[r2SCAN ΔSCF on r2SCAN+rVV10 geometries] monoclinic HfO2(-111) hydroxylated to 2.3 bridged and 2.3 terminal OH groups/nm², C atom (bonded to O and 2 C; one of 2 alike) of intact adsorbed 2,2,6,6-tetramethyl-3,5-heptanedione (enol), coverage 0.57 per nm² (remark: not checked against measurements; at best metastable, as a reacted form is lower; less sure, as electrons probably drifted into a level that the hole pulls down): core-level C 1s binding-energy shift (relative to C bonded to O and 2 C in gaseous Hthd, a mean over 2 such atoms) = 0.20 eV, final-state (screening) part of the C 1s shift (relative to C bonded to O and 2 C in gaseous Hthd, a mean over 2 such atoms) = -1.20 eV
[BEEF-vdW on rescaled rev-vdW-DF2 geometries] Sc_Si defect 3.0 Å beneath the Co/Si-terminated (100) surface of CoSi (remark: the same calculation in rev-vdW-DF2 missed its lab check on pure metals; the clean slab may be magnetic): substitution energy of Sc for Si relative to bulk Sc and bulk Si = 0.77 eV
[DFT-r2SCAN] amorphous In-Ga-Zn oxide (In:Ga:Zn = 2:1:1), O atom (bonded to 1 In and 2 Ga at 1.85 to 2.20 Å), defect-free, quenched sample 8 (remark: such values missed their lab check; a learned potential made the glass): ¹⁷O C_Q = 5.75 MHz, η (EFG) = 0.76
[DFT-HSE06] ordered Hf0.5Zr0.5O2 [Pc], La–La defect pair (LaHf–LaZr), an ordered alloy, in its lowest form at each charge (remark: the pair may not be bound; its two charges lie on unlike sites or axes; not checked against measurements): ε(0/-2) − E_VBM at ΔV/V = -1.5% (hydrostatic) = 1.176 eV, ε(0/-2) − E_VBM at ΔV/V = +1.5% (hydrostatic) = 1.173 eV, (0/-2) charge transition level above the VBM at -2% biaxial strain in the (001) plane = 1.149 eV, (0/-2) charge transition level above the VBM at +2% biaxial strain in the (001) plane = 1.181 eV, ε(0/-2) − E_VBM under [100] uniaxial stress at -1% strain = 1.161 eV, ε(0/-2) − E_VBM under [100] uniaxial stress at +1% strain = 1.181 eV